Calculated properties

Calculations on the ruthenium cobalt nickel silicide RuCo2Ni2Si10 in R3m (P = 12 GPa) with PBEsol yield an atomic volume of 12.4 Å3/atom.

With r2SCANh, we obtain for α-tin(II) selenide in Pnma (under +2.25% shear between [010] and [001]) a calculated band gap Eg of 1.26 eV. When unstrained SnSe (Pnma) is measured, the band gap is 0.9 eV (indirect).

Calculations on the iron indium silicide Fe2InSi in P4/mmm (ferromagnetic order) with PBEsol yield an atomic volume of 12.6 Å3/atom.

Calculations on intermetallic TaCo4Ga3 in I4/mmm with PET-OMat-S (machine-learned potential) yield a bulk modulus B0 of 169 GPa.

With r2SCAN+SOC, we obtain for FeCo3N in Pm-3m a total magnetic moment per atom of 1.58 μB per atom.

With PBEsol, we obtain for BeHg4Se3S2 in Imm2 (at 4 GPa) an atomic volume of 23.4 Å3/atom.

Calculations on KSbCl4 in C2/m with LDA yield a calculated band gap Eg of 1.70 eV.

With PET-OMat-S (machine-learned potential), we obtain for CsSiS3 in P-1 a VRH shear modulus G of 10.93 GPa, an isotropic Young's modulus in the Voigt–Reuss–Hill (VRH) scheme of 27.92 GPa, a νH of 0.277, a longitudinal acoustic velocity (polycrystalline average) of 3.488 km s⁻¹, an aggregate shear-wave velocity VS of 1.938 km s⁻¹ and a θD from elastic constants of 208.3 K.

With r²SCAN, we obtain for Al2In4N3As3 in P3m1 an atomic volume of 19.7 Å3/atom.

Calculations on intermetallic Sr2CdBi2 in Cmc21 with r²SCAN yield an atomic volume of 35.7 Å3/atom.

With revTPSS, we obtain for the magnesium zinc arsenide Mg2ZnAs2 in Ibam (ε_[001] = +3%, uniaxial) a calculated band gap Eg of 0.00 eV.

Calculations on Cd2Zn2Hg2S3Se3 in P1 (P1 order with 75% unlike pairs) with r²SCAN yield a formation energy of -0.62 eV atom⁻¹.

Calculations on intermetallic Pt3CoCu6Al2 in Cm with HSE03 yield a calculated band gap Eg of 0.00 eV.

With HSE06, we obtain for the gold indium sulfide AuInS2 in P42/m an elastic stiffness c33 of 53.03 GPa, an elastic stiffness c44 of 3.03 GPa, a νH of 0.248, a longitudinal acoustic velocity (polycrystalline average) of 1.686 km s⁻¹, an aggregate shear-wave velocity VS of 0.975 km s⁻¹ and a θD from elastic constants of 99.52 K.

With PET-OMAD-S (machine-learned potential), we obtain for Ga2Al2PAs3 in P3m1 (+1% uniaxial strain along [0001]) an atomic volume of 22.3 Å3/atom.

With MN12-SX, we obtain for intermetallic Mg3LiCu2 in P4/mmm (constrained to the Mg3LiAg2 lattice) a calculated band gap Eg of 0.00 eV.

Calculations on La3B2C2N2 in C2/m with r²SCAN yield a calculated band gap Eg of 0.00 eV.

Calculations on intermetallic ZnSnBi2 in Fm-3m with HLE17 yield an average DOS within approximately ±0.2 eV of the Fermi level of 0.607 states/eV per atom and a mean Fermi velocity ⟨vF⟩ of 8.241 10⁵ m/s.

Calculations on the beryllium copper oxide BeCu3O4 in P-43m with N12 yield a formation energy of -0.93 eV atom⁻¹.

Calculations on intermetallic Ba2Pt3CuSn4 in P-4m2 (ε_[001] = +3%, uniaxial) with PET-OMAD-S (machine-learned potential) yield an atomic volume of 23.7 Å3/atom.

With HSE06, we obtain for ZrRuFeGe in F-43m a calculated direct band gap of 1.442 eV and a median photon energy of the optical transitions of 3.959 eV.

With r²SCAN, we obtain for CrNi2Al in Pm-3m (remark: not the ground state) a total magnetic moment per atom of 1.01 μB per atom.

With PBEsol, we obtain for Cs2SiS3 in C2/m (remark: doubtful) a mh* (harmonic average over directions) of 1.810 m₀.

With r²SCAN, we obtain for ordered Ta2.5Nb0.5S4 in Pm (P = 3 GPa) a lattice constant a of 9.507 Å, a cell length b of 3.341 Å, a lattice parameter c of 9.513 Å, a density ρ of 7.950 g/cm3, a ⟨dNN⟩ of 2.464 Å and a shortest center-to-vertex distance in the Ta coordination polyhedron of 2.444 Å.

With MACE-MPA-0 (machine-learned potential), we obtain for GaBN2 in P3m1 (-1% biaxial strain parallel to (0001)) a strain energy of 2.343 meV atom⁻¹ and an average in-plane normal stress (+ tensile, − compressive) of -4.400 GPa.

Calculations on C26H12Se8 in P-1 (constrained to the C26H12S8 lattice) with r2SCAN+D3(BJ) yield an effective mass of electrons of 2.44 m₀.

Calculations on the cadmium gallium oxide Cd2Ga2O5 in R3m with r²SCAN yield a formation energy of -1.56 eV atom⁻¹.

Calculations on Ag2RuO2F4 in C2/m with PBEsol yield a calculated direct band gap of 0.805 eV.

Calculations on PbAg2BaSSe3 in Cm (constrained to the BaAg2GeSSe3 lattice) with r²SCAN yield an average DOS within approximately ±0.2 eV of the Fermi level of 0.556 states/eV per atom.

With Stillinger-Weber (force field), we obtain for Zn4CdSeTe4 in Cm (remark: without LO-TO splitting) an ω_max(Γ) of 300 cm-1.

With MACE-MPA-0 (machine-learned potential), we obtain for Cd4MgS4Te in I-4m2 a lowest optical phonon frequency at Γ (imaginary shown as negative) of 30.17 cm-1.

Calculations on intermetallic WRuCo in P63/mmc with HSE06 (remark: doubtful: it includes the strain energy of another functional's geometry) yield a formation energy of 0.21 eV atom⁻¹.